r2SCAN+rVV10 run on SnO2 (110) deposited on Si (111), fit 4 finished: work of separation per unit area = 3.01 J/m^2, minimum distance across the interface d_min = 1.69 Å, interfacial dipole = 0.931 eV
TASK run on Mg2Zn3Si2O8(O2) (C2221) finished: calculated difference between the minimum direct gap and the fundamental gap with the TASK functional = 0.02 eV
r2SCAN+rVV10 with HSE06 band edges run on MgO (100)/LaOBr (001) heterojunction, fit 2 finished: ΔE_v (MgO relative to LaOBr) = 1.45 eV, ΔE_c (MgO relative to LaOBr) = 3.11 eV
r2SCAN run on D022 vanadium trialuminide (I4/mmm, tetragonal) finished: compression modulus = 132 GPa
HSE06 with spin–orbit coupling run on In0.3125Ga0.6875As0.75Sb0.25/In0.125Al0.6875Ga0.1875As0.625Sb0.375, (001) orientation, at the in-plane lattice constant of InP finished: ΔE_c (In0.125Al0.6875Ga0.1875As0.625Sb0.375 relative to In0.3125Ga0.6875As0.75Sb0.25) = 0.845 eV, ΔE_v (In0.3125Ga0.6875As0.75Sb0.25 relative to In0.125Al0.6875Ga0.1875As0.625Sb0.375) = 0.215 eV, calculated band gap of In0.3125Ga0.6875As0.75Sb0.25 = 0.495 eV, calculated band gap of In0.125Al0.6875Ga0.1875As0.625Sb0.375 = 1.55 eV
HSE06 with spin–orbit coupling run on In0.3125Ga0.6875As0.125Sb0.875/In0.125Al0.875As0.1875Sb0.8125, (001) orientation, at the in-plane lattice constant of GaSb finished: ΔE_c (In0.125Al0.875As0.1875Sb0.8125 relative to In0.3125Ga0.6875As0.125Sb0.875) = 0.683 eV, ΔE_v (In0.3125Ga0.6875As0.125Sb0.875 relative to In0.125Al0.875As0.1875Sb0.8125) = 0.469 eV, calculated band gap of In0.3125Ga0.6875As0.125Sb0.875 = 0.333 eV, calculated band gap of In0.125Al0.875As0.1875Sb0.8125 = 1.49 eV
r2SCAN+rVV10 run on TiN (100) deposited on KBiS2 (10-14) finished: minimum distance across the interface d_min = 2.46 Å, interfacial dipole = -0.596 eV
r2SCAN+rVV10 run on Fm-3m Cu(111) on C2/c Cu6Sn5(110) finished: work of separation per unit area = 2.29 J/m^2, minimum distance across the interface d_min = 2.31 Å, contact potential difference = 0.523 eV